Relaxed structures from a DFT study of the reaction SiHCl3* → SiCl3* + H* on Si-terminated PtSi(011) (axes b < a < c) precovered with 6.3 Cl per nm²

They can include metastable forms and reference structures, such as a clean host or a free molecule. Learned potentials proposed many of the starting structures, and made any amorphous part.

A slab (Cl10Pt48Si48), relaxed in rev-vdW-DF2 with the first 48 atoms held:
106
Lattice="13.2958 0 0 -5.9615 11.8844 0 0 0 27.5" pbc="T T F"
Si 6.135 1.099 6
Si 12.101 1.52 6
Si 1.321 4.07 6
Si 7.286 4.491 6
Si -3.494 7.041 6
Si 2.472 7.462 6
Si 4.988 10.012 6
Si -2.342 10.433 6
Pt 3.877 0.831 6.859
Pt 8.06 2.352 6.859
Pt -0.938 3.802 6.859
Pt 3.245 5.323 6.859
Pt 7.544 6.773 6.859
Pt -1.569 8.294 6.859
Pt 2.729 9.744 6.859
Pt 6.912 11.265 6.859
Pt 10.164 0.376 7.21
Pt 1.167 1.826 7.21
Pt 5.35 3.347 7.21
Pt 9.648 4.797 7.21
Pt 0.535 6.318 7.21
Pt 4.834 7.768 7.21
Pt -4.279 9.289 7.21
Pt 0.019 10.739 7.21
Si 7.906 0.108 8.069
Si 10.422 2.658 8.069
Si 3.091 3.079 8.069
Si 5.607 5.629 8.069
Si -1.723 6.051 8.069
Si 0.793 8.601 8.069
Si 6.758 9.022 8.069
Si -4.021 11.572 8.069
Si 4.608 0.151 9.099
Si 7.124 2.701 9.099
Si -0.206 3.122 9.099
Si 2.31 5.672 9.099
Si 8.275 6.093 9.099
Si -2.505 8.643 9.099
Si 3.461 9.065 9.099
Si 5.977 11.615 9.099
Pt 0.567 0.984 9.958
Pt 4.866 2.433 9.958
Pt 9.049 3.955 9.958
Pt 0.051 5.405 9.958
Pt 4.234 6.926 9.958
Pt 8.533 8.376 9.958
Pt -0.58 9.897 9.958
Pt 3.719 11.347 9.958
Pt 6.935 0.459 10.261
Pt 11.16 1.956 10.27
Pt 2.141 3.432 10.312
Pt 6.36 4.933 10.306
Pt -2.691 6.417 10.274
Pt 1.555 7.896 10.27
Pt 5.805 9.395 10.286
Pt -3.26 10.906 10.279
Si 8.922 1.647 11.071
Si -1.955 4.274 11.069
Si 4.122 4.608 11.109
Si 6.526 7.246 11.094
Si -0.692 7.595 11.082
Si 1.713 10.204 11.078
Si 7.779 10.59 11.124
Si 2.861 1.294 11.183
Si -0.535 1.19 12.186
Si 5.55 1.625 12.221
Si 8.04 4.188 12.286
Si 0.726 4.58 12.257
Si 3.225 7.183 12.286
Si 9.214 7.524 12.268
Si -1.605 10.139 12.272
Si 4.384 10.53 12.298
Pt -3.951 9.804 12.888
Pt 1.42 2.264 12.981
Pt 0.384 11.298 13.046
Pt 10.476 0.95 13.058
Pt 5.704 3.92 13.114
Pt 10.038 5.349 13.072
Pt 0.873 6.896 13.058
Pt 5.232 8.354 13.063
Pt 7.837 1.897 13.166
Pt -1.246 3.394 13.155
Pt 3.046 4.948 13.165
Pt 7.265 6.37 13.177
Pt -1.785 7.83 13.178
Pt 2.413 9.335 13.174
Pt 3.67 0.564 13.309
Pt 6.706 10.864 13.273
Si 9.784 3.124 14.116
Si -0.996 5.678 14.108
Si 5.012 6.112 14.12
Si 7.493 8.702 14.107
Si 0.142 9.072 14.11
Si 2.639 11.621 14.119
Si 0.828 0.494 14.485
Si 4.393 2.532 14.53
Cl 2.785 3.534 15.559
Cl -3.432 11.538 15.566
Cl -0.246 1.211 16.121
Cl 9.402 3.308 16.134
Cl -0.62 5.385 16.12
Cl 4.684 6.387 16.14
Cl 7.943 8.396 16.101
Cl -0.273 9.286 16.125
Cl 2.969 11.379 16.14
Cl 5.493 1.863 16.163
